Simulation summary

Compound  Symmetry  System  Theory  Remark  Result
amorphous oxide of In and Zn in the atomic ratio 2:1  -  In atom (neighbours O at 2.07, 2.12, 2.15 and 2.18 Å; H at 1.84 Å; nearest metal Zn at 3.23 Å; 1.84 Å from the defect) at an O vacancy holding two H (charge 0; as two H on metals; the missing O was bonded to 3 In and 1 Zn; nearest metals In at 2.0 Å, In at 2.1 Å, In at 2.4 Å, Zn at 2.7 Å and In at 3.3 Å)  LAK ΔSCF on r2SCAN geometries  not checked against measurements; a learned potential made the glass  core-level In 3d binding-energy shift (relative to its element's mean in the defect-free film) 0.05 eV
hydroxylated monoclinic ZrO2 (-111) facet with 4.5 μ-OH groups per nm²  -  F atom (bonded to S; one of 5 alike) of intact adsorbed SF6, at a coverage of 0.75/nm²  PBEsol ΔSCF on r2SCAN+rVV10 geometries  not checked against measurements; less sure, as electrons probably drifted into a level that the hole pulls down  core-level F 1s binding-energy shift (relative to F bonded to S in gaseous SF6) -1.28 eV
Al(dmap)(CH3) adsorbed on Al-terminated Ni2Al3(10-11)  -  dmap: 1-dimethylamino-2-propoxide  rev-vdW-DF2  -  shortest bond from adsorbate Al to surface Al 2.54 Å; shortest bond from adsorbate O to surface Al 1.93 Å; Al-C bond length within the adsorbate 1.99 Å; longest C-C bond length within the adsorbate 1.54 Å; Al-O bond length within the adsorbate 1.89 Å; C-O bond length within the adsorbate 1.45 Å
W2C  P-31m  O trapped at a vacancy of C, the lowest of the inequivalent C sites, O next to 4 W and 2 C, including the vacancy's formation, O taken from H2O with release of H2, removed C referred to the pure element  DFT (r2SCAN)  not checked against measurements  solution energy (without zero-point energy) 1.38 eV; solution energy (with zero-point energy) 1.19 eV
an N dangling bond (backed by three Ga) with added F near the interface of SiO2 on the polar faces of GaN  -  1.1 Å into the GaN from interface 2, the N face, (000-1), of GaN against SiO2  hybrid DFT (HSE06)  one site in one model; a lower structure may be missing; the passivant doesn't stay bonded at the defect; the defect moves or rebonds away from this site; this method missed its lab check  transition level above valence band of GaN (-1/-2) 2.28 eV
Si(001)–HfO2 interface  -  O atom (bonded to 4 Hf at 2.16 to 2.22 Å; 4.1 Å from the defect's centre; 3.5 Å into the amorphous HfO2 from the interface) at an O vacancy (charge 0; 1.0 Å into the amorphous HfO2 from the interface) in a stack  hybrid DFT (HSE06)  one small model of the interface  intrinsic-atomic-orbital (IAO) charge of O (ground state) -0.80 e
alpha-Al2O3  R-3c  C–Si defect pair (C_O–Si_Al), ground-state configuration in each charge state  DFT (r2SCAN)  not checked against measurements  relaxation volume (charge -1, Fermi level at the valence band top) 5.0 Å³; relaxation volume (charge -1, Fermi level at the conduction band bottom) -3.0 Å³; slope of the formation energy with tensile biaxial strain in the (001) plane (charge -1, Fermi level at the valence band top) -220 meV/%; slope of the formation energy with tensile strain under uniaxial stress along [100] (charge -1, Fermi level at the valence band top, minimum over orientations) -92 meV/%; slope of the formation energy with tensile strain under uniaxial stress along [100] (charge -1, Fermi level at the valence band top, maximum over orientations) -58 meV/%
3C-SiC  -  Al–Al defect pair (Al_Si–Al_Si), ground-state configuration in each charge state  HSEsol  the pair may not be bound; not checked against measurements  relaxation volume (charge -2, Fermi level at the valence band top) 7.8 Å³; relaxation volume (charge -2, Fermi level at the conduction band bottom) 8.6 Å³; slope of the formation energy with tensile biaxial strain in the (001) plane (charge -2, Fermi level at the valence band top, minimum over orientations) -155 meV/%; slope of the formation energy with tensile biaxial strain in the (001) plane (charge -2, Fermi level at the valence band top, maximum over orientations) -143 meV/%; slope of the formation energy with tensile strain under uniaxial stress along [110] (charge -2, Fermi level at the valence band top, minimum over orientations) -82 meV/%; slope of the formation energy with tensile strain under uniaxial stress along [110] (charge -2, Fermi level at the valence band top, maximum over orientations) -71 meV/%
dissociation of aqueous [Pt(C3H4N2)(H2O)3]²⁺ into [Pt(C3H4N2)(OH)(H2O)2]⁺ and H⁺  -  ligand, in any protonation state: pyrazole  ωB97M-V/C-PCM//B3LYP-D4 with no outer waters and a literature proton hydration energy  the same calculation in ωB97M-V/SMD missed its lab check  pKa at 25 °C -7.0
amorphous phase of In-Ga-Zn-O with 3:1:2 cation stoichiometry  -  O atom (bonded to 2 In, 1 Ga and 1 Zn; 3.49 Å from the defect) at interstitial H (charge -1; as a hydroxyl; nearest metals Ga at 2.6 Å, In at 2.7 Å, In at 2.7 Å, Zn at 2.8 Å and Zn at 2.8 Å)  LAK on r2SCAN geometries  such values missed their lab check; a learned potential made the glass; metals trap two of the electrons, and in HSE06 such forms are almost never as stable as charge +1; includes a lasting rearrangement of the glass  quadrupole coupling C_Q of ¹⁷O 2.73 MHz
a shorted capacitor of tetragonal (P4mm) PbZr0.5Ti0.5O3 (001) between TiC(001) electrodes  -  16 cation planes thick, ending in (Zr,Ti)O2 below and PbO above, ordered alloy, rock-salt TiC strained to fit the film, abrupt single-domain model, polarized toward the top interface, planes counted from the interface that the polarization points away from  r2SCAN+rVV10  not checked against measurements; the electrode is strained by up to 7.7%  density of states at the Fermi level in cation plane 13 0.043 per eV per cation; density of states at the Fermi level in cation plane 14 0.019 per eV per cation; density of states at the Fermi level in cation plane 15 0.18 per eV per cation; density of states at the Fermi level in cation plane 16 0.29 per eV per cation
NbB2  P6/mmm  added W atom, having taken the site of one B, which it pushed off  DFT (r2SCAN)  -  magnetic moment of W 0 μB; relaxation volume 27.9 Å³; shortest W-B distance 2.03 Å
bare Cu2O(111)  -  reaction InMe3 → InMe2* + Me* (dissociative adsorption), periodic cell with a 1.24 nm² cross section  HSE06-D3(BJ)//r2SCAN+rVV10  not checked against measurements; a more strongly bound state lies off this path; includes a rearrangement of the surface; the gas binds more strongly elsewhere, from where a barrier would be higher; the reference surface relaxed to a lower form; the surface rearranged as it relaxed  adsorption energy before reaction (negative if bound) -2.14 eV
β-Si3N4(0001) with 6.0 NH2 and 6.0 NH per nm²  -  band of the rock of NH2 bonded to Si (3 modes per cell) at the reacting site after the step N-H* + SiMe3(NMe2) → N-SiMe2(NMe2)* + CH4, 1.5 nm² cell  DFT (PBEsol)  such values missed their lab check in r2SCAN+rVV10; the product may have lower forms  harmonic wavenumber (intensity-weighted mean) 882 cm-1
amorphous oxide of Ga and Zn in the atomic ratio 1:5  -  O atom (bonded to 2 Ga and 2 Zn; to 2 Ga and 1 Zn without the defect; 2.41 Å from the defect) at an O vacancy with one H 2.5 Å away (charge -1; as H on metal; the missing O was bonded to 1 Ga and 3 Zn; the metals nearest to the vacant site are Ga at 1.6 Å, Zn at 1.6 Å, Zn at 1.7 Å, Zn at 2.5 Å and Ga at 3.2 Å)  LAK on r2SCAN geometries  such values missed their lab check; a learned potential made the glass; metals trap two of the electrons, and in HSE06 such forms are almost never as stable as charge +1  quadrupole coupling C_Q of ¹⁷O -3.25 MHz
reaction AlH3(N(CH3)3)* → AlH2(N(CH3)3)* + H* on Mo(110) precovered with 2.9 (CH3)3CN per nm²  -  simulation cell of 1.75 nm² in the surface plane  harmonic transition-state theory on optB88-vdW//rev-vdW-DF2  the same calculation in rev-vdW-DF2 missed its lab check on clean surfaces' barriers; may be too fast, as any rise to the separated fragments isn't counted  log10 of the reaction probability per collision from the gas (300 °C, if the layer doesn't block it) 0.0